When the reaction GeH3C4H9(g) → GeH2C4H9* + H* (dissociative adsorption) at the two atoms of one dimer (bare Si and bare Si) on clean Si(001)-2x1 (2.36 nm² surface cell) is calculated with r²SCAN+rVV10 (remark: not checked against measurements), the adsorption energy of the reactant before it reacts (negative values mean binding) is -0.85 eV and the ΔE_rxn from the separated reactants to the product is -2.70 eV.